Q: What does r2SCAN give for tetragonal CeRhAl4Si2 [P4/mmm]?
A: The cerium 5d occupation number per atom is 2.2, the occupied Ce 5d band center relative to the Fermi level is -3.24 eV, the cerium 4f occupation number per atom is 1.3, the occupied Ce 4f band center relative to the Fermi level is -0.46 eV, the rhodium 4d occupation number per atom is 8.5 and the occupied Rh 4d band center relative to the Fermi level is -3.48 eV.